formula	symmetry	case	theory	mean outward shift of the defect site's first shell of neighbours [Å]	largest shift of a host atom [Å]
tetragonal VTi2CN2	I4/mmm, no. 139	neutral N on the C site (N(C)), supercell size: 30 atoms	r²SCAN	0.040	0.092
monoclinic Ti-Mo-Al compound TiMo6Al	C2/m, no. 12	neutral vacant Mo site (Va(Mo)) (next to 2 Al, 4 Mo and 2 Ti), supercell size: 24 atoms	r²SCAN	-0.061	0.106
WSn3S5Se3	Cm	neutral W-on-Se antisite (site 2 of 3), 24-atom cell	r²SCAN	0.024	0.209
hexagonal titanium orthosilicate (TiSiO4)	P63mc, no. 186	neutral vacant Ti site (Va(Ti)), supercell size: 36 atoms	r²SCAN	0.012	0.085
triclinic Sr-Au-Zn compound SrAuZn11	P-1, no. 2	neutral vacant Zn site (Va(Zn)) (next to 1 Au, 1 Sr and 12 Zn), supercell size: 26 atoms	r²SCAN	-0.004	0.105
trigonal strontium copper iron arsenide Sr3Cu2Fe2As4	P-3m1, no. 164	neutral vacant Sr site (Va(Sr)) (next to 6 As, 3 Cu and 3 Fe), supercell size: 33 atoms	r²SCAN	0.005	0.211
cubic yttrium iridium germanide Y4Ir7Ge6	Im-3m, no. 229	neutral Y on the Ir site (Y(Ir)) (4-fold site), supercell size: 34 atoms	r²SCAN	0.191	0.191
tetragonal TaPO5	P4/nmm, no. 129	neutral vacant P site (Va(P)), supercell size: 28 atoms	r²SCAN	-0.099	0.223
triclinic zirconium tantalum carbide Zr3Ta4C7	P1, no. 1	neutral vacant C site (Va(C)) (site 3 of 7), supercell size: 42 atoms	r²SCAN	0.116	0.159
tetragonal niobium cobalt antimonide Nb4Co5Sb5	I-4, no. 82	neutral Sb on the Co site (Sb(Co)) (8-fold site), supercell size: 28 atoms	r²SCAN	0.231	0.382
rhombohedral calcium mercury iodide Ca2HgI4	R-3m, no. 166	neutral vacant Hg site (Va(Hg)), supercell size: 28 atoms	r2SCAN+rVV10	-0.026	0.042
tetragonal Cr-Pt-Pd compound CrPtPd6	P4/mmm, no. 123	neutral Pt on the Pd site (Pt(Pd)) (site 1 of 2), supercell size: 32 atoms	r²SCAN	-0.002	0.015
tetragonal Y-Rh-Pd compound Y2RhPd	P4/mmm, no. 123	neutral vacant Pd site (Va(Pd)), supercell size: 32 atoms	r²SCAN	-0.007	0.015
trigonal magnesium iridium phosphide MgIrP	P31m, no. 157	neutral vacant P site (Va(P)) (next to 6 Ir and 3 Mg), supercell size: 27 atoms	r²SCAN	-0.063	0.666
tetragonal cobalt selenide Co9Se8	I4/mmm, no. 139	neutral vacant Se site (Va(Se)) (5-fold site), supercell size: 34 atoms	GGA-PBEsol	-0.051	0.128
Nb3Mo3SnGe	R3	neutral Ge-on-Mo antisite, 32-atom cell	r²SCAN	0.029	0.147
LaInPo2	Amm2	neutral In-on-La antisite, 24-atom cell	r²SCAN	-0.009	0.157
GaAlBP3	P3m1	neutral B-on-P antisite (site 2 of 6), 48-atom cell	r²SCAN	0.028	0.600
Mg3Y3Zn2Al	P31m	neutral Zn vacancy, 27-atom cell	r²SCAN	0.019	0.105
NbW2MoTe8	P3m1	neutral Mo-on-W antisite (site 1 of 2), 36-atom cell	r2SCAN+rVV10	-0.001	0.010
orthorhombic AlIn2N2As	Imm2, no. 44	neutral N on the As site (N(As)), supercell size: 30 atoms	r²SCAN	-0.348	0.380
hexagonal niobium gold zinc carbide Nb4AuZnC2	P-6m2, no. 187	neutral vacant Nb site (Va(Nb)) (site 2 of 2), supercell size: 32 atoms	r²SCAN	0.079	0.122
monoclinic niobium tungsten germanide Nb4WGe3	C2/c, no. 15	neutral vacant Ge site (Va(Ge)) (next to 2 Ge and 8 Nb), supercell size: 32 atoms	r²SCAN	-0.059	0.158
tetragonal Cd5Se4Te	I-4, no. 82	neutral vacant Cd site (Va(Cd)) (next to 4 Se), supercell size: 30 atoms	r²SCAN	-0.137	0.138